r2SCAN+rVV10 predicts that the reaction O-H* + Zr(NMe2)4 → O-Zr(NMe2)3* + HNMe2 (first ligand exchange) on hydroxylated wurtzite ZnO(10-10), with 3.0 terminal OH, 3.0 bridging OH and 3.0 H2O per nm² (1.34 nm² cell) has a length of the new Zr-O bond in the product of 2.10 Å.